Calculated properties

SevenNet-0+D3(BJ) (machine-learned potential) run on ScNbO4 in P21/c finished: formation energy = -3.0 eV/atom
DFT-HSE06 run on ordered Sn1.5Si1.5C in P3m1, #156 finished: volume = 18 Å³/atom
rVV10 run on ReNCl4 in I4, at 4 GPa (remark: without LO-TO splitting) finished: highest zone-center phonon = 972 cm-1
HSE06+D3(BJ) run on Na2PtI6 in R-3, #148 finished: bulk modulus = 19 GPa
PBEsol+DMFT run on BaNiZnF6 in P312, #149 finished: largest lasting moment of a d shell in the paramagnet = 1.933 μB, largest instantaneous moment of a d shell = 1.949 μB
optB88-vdW run on LiThNS in R-3m, #166, in the unit cell of LiThNSe finished: theoretical band gap = 1.7 eV
DFT-r2SCAN run on GeSiCSn in Cc, #9, under 5 GPa finished: volume = 17 Å³/atom
HSEsol run on Ca2IrZnC in P4/mmm, #123 finished: volume = 19 Å³/atom
HISS run on Ca2PdZn2 in C2/m finished: volume = 23 Å³/atom
DFT-r2SCAN run on β-MoB in Cmcm, #63, -0.8% (001) biaxial strain (remark: without LO-TO splitting) finished: highest zone-center phonon = 686 cm-1
DFT-r2SCAN run on PbZn3Se2Te2 in Cm, #8 finished: formation energy = -0.6 eV/atom
r²SCAN+rVV10 run on Ag3Co3Se5S in Cm finished: formation energy = -0.3 eV/atom
DFT-r2SCAN run on ordered AlAs0.25Sb0.75 in P-4m2, #115, [100] axis strained uniaxially by -1% (remark: without LO-TO splitting) finished: highest zone-center phonon = 357 cm-1
r²SCANh run on Sr2CaBN3 in P4/mmm finished: theoretical smallest direct gap = 1.794 eV
DFT-PBEsol run on MgY2Ag in P4/mmm, #123 finished: density of states within about 0.2 eV of the Fermi level = 1.000 states/eV per atom, mean Fermi velocity = 2.630 10⁵ m/s, shear modulus (Hill average) = 28.17 GPa, Young's modulus (Hill average) = 72.13 GPa, elastic constant C11 = 84.41 GPa, elastic constant C12 = 48.71 GPa
DFT-PBEsol run on Be2AsN3 in Cmc2_1, #36 finished: volume = 9 Å³/atom